First-principles data

Formula; Symmetry; Method; Result; experimental value
Zn2HgSe3; Cc; r2SCAN and r2SCAN+rVV10; "refractive indices for light polarised (at θ = 36° from z and φ = 180° from x) 2.772; refractive indices for light polarised (along b) 2.792; refractive indices for light polarised (at θ = 54° from z and φ = 0° from x) 2.815"; -
ordered CdSe0.2S0.8; R3m; r2SCAN; "refractive indices for light polarised (across c) 2.391; refractive indices for light polarised (along c) 2.384"; -
Au2SrGeS4; I222; r2SCAN; "refractive indices for light polarised (along a) 2.670; refractive indices for light polarised (along b) 2.367; refractive indices for light polarised (along c) 2.492"; -
BiBa4SbO; I4mm; r2SCAN and r2SCAN+rVV10; "refractive indices for light polarised (across c) 2.923; refractive indices for light polarised (along c) 2.829"; -
TiPb3O5; P21; r2SCAN; "refractive indices for light polarised (at θ = 31° from z and φ = 180° from x) 2.186; refractive indices for light polarised (along b) 2.263; refractive indices for light polarised (at θ = 59° from z and φ = 0° from x) 2.277"; -
Al2SrSiO3N2; P212121; r2SCAN; "refractive indices for light polarised (along a) 1.827; refractive indices for light polarised (along b) 1.809; refractive indices for light polarised (along c) 1.798"; -
Bi(CO3)F; P-62m; r2SCAN; "refractive indices for light polarised (across c) 1.960; refractive indices for light polarised (along c) 2.195"; -
KNO2; Cm; r2SCAN; "refractive indices for light polarised (at θ = 56° from z and φ = 180° from x) 1.331; refractive indices for light polarised (at θ = 34° from z and φ = 0° from x) 1.406; refractive indices for light polarised (along b) 1.550"; KNO2 (R-3m): refractive index = 1.466 (at 589 nm, in the basal plane)
BiSr4SbO; I4mm; r2SCAN; "refractive indices for light polarised (across c) 2.789; refractive indices for light polarised (along c) 2.696"; -
Sc3SbO7; C2221; r2SCAN; "refractive indices for light polarised (along a) 2.094; refractive indices for light polarised (along b) 2.105; refractive indices for light polarised (along c) 2.085"; -
TiZnO3; Cmc21; r2SCAN; "refractive indices for light polarised (along a) 2.441; refractive indices for light polarised (along b) 2.284; refractive indices for light polarised (along c) 2.300"; -
Sr3Ta6Si4O26; P-62m; r2SCAN; "refractive indices for light polarised (across c) 1.887; refractive indices for light polarised (along c) 2.045"; -
InSr2SbS5; Cmc21; r2SCAN and r2SCAN+rVV10; "refractive indices for light polarised (along a) 2.775; refractive indices for light polarised (along b) 2.484; refractive indices for light polarised (along c) 2.515"; -
As2O3; P21; r2SCAN and r2SCAN+rVV10; "refractive indices for light polarised (at θ = 11° from z and φ = 0° from x) 1.811; refractive indices for light polarised (along b) 1.961; refractive indices for light polarised (at θ = 79° from z and φ = 180° from x) 1.998"; As2O3 (cubic, Fd-3m): refractive index = 1.7537 (single crystal, at 589 nm, 298 K)
SnCuY3S7; P63; r2SCAN; "refractive indices for light polarised (across c) 2.664; refractive indices for light polarised (along c) 2.648"; -
BaB2S4; Cc; r2SCAN; "refractive indices for light polarised (at θ = 55° from z and φ = 0° from x) 2.043; refractive indices for light polarised (along b) 2.143; refractive indices for light polarised (at θ = 35° from z and φ = 180° from x) 2.199"; -